Calculated properties

the gas-phase reaction Co(CO)2(NO)(OH2) → Co(CO)2(NO) + H2O was studied in a collision-limit estimate on PBE0-D3(BJ) (remark: not checked against measurements), where its log10 of an upper bound on the high-pressure rate constant in s⁻¹ (200 °C) equals 11.3, its log10 of an upper bound on the high-pressure rate constant in s⁻¹ (300 °C) equals 12.3 and its log10 of an upper bound on the high-pressure rate constant in s⁻¹ (400 °C) equals 13.0.
The etch step (*O)2SiF2 + HF(g) → (*O)SiF3 + *OH (HF breaking the Si-O back bond; once the site has reacted with 1 HF) on (101)-oriented SiO₂ in the alpha-cristobalite phase with 4.9 surface F atoms per nm² (supercell cross-section 1.63 nm²) was studied in r2SCAN+rVV10, where its highest occupied level of the slab (before the step, relative to vacuum) equals -9.26 eV, its lowest unoccupied level of the slab (before the step, relative to vacuum) equals -2.27 eV and its change in the cell's outward dipole (at the transition state, from the surface before the step) equals -0.22 e Å.